1. Zr2Ta3NbN2 (P4mm): HSE near-Fermi-level density of states (DOS, window half-width ≈ 0.4 eV) 0.465 states/eV per atom, formation energy referenced to the P4/nmm phases of ZrNb$_2$N and ZrTa$_2$N -2.207 meV per atom
2. Sc2TiB6 (P-31m), Zr substituting for Sc, 1 in 12: r²SCAN a 5.377 Å, cell length c 3.424 Å, mean distance between the dopant and its 12 nearest neighbours 2.497 Å, volume change per atom 0.210 %
3. CaRuRhAs$_2$(100) slab (I$\bar{4}$m2), 4.1 Å film: GGA-PBEsol work function Φ 4.6 eV
4. Mg$_2$Cd$_2$ZnTe$_5$ (I$\bar{4}$m2), neutral Zn vacancy defect (Vac$_{\mathrm{Zn}}$), 50-atom cell: r²SCAN (remark: doubtful: the moment doesn't fit the electron count, so bands are partly filled on this k-mesh) total spin moment per cell 1.499 μB, largest atomic spin magnetic moment 0.160 μB
5. MgCd4Se5 (I-4), (100) surface, 9.6 Å film: r2SCAN+D3(BJ) E$_{vac}$ − E$_{CBM}$ 4.6 eV
6. Y$_4$ZnC$_2$Bi(11$\bar{2}$0) slab (P$\bar{6}$m2), 7.2 Å film: HSE work function Φ 2.4 eV
7. InAlGaSe$_3$ (Cm): r2SCAN+D3(BJ) effective mass of electrons 0.29 mₑ
8. YGaGe (P3m1), neutral Ga-on-Ge antisite (Ga$_{\mathrm{Ge}}$), 24-atom cell: LDA near-Fermi-level density of states (DOS, window half-width ≈ 0.4 eV) 0.216 states/eV per atom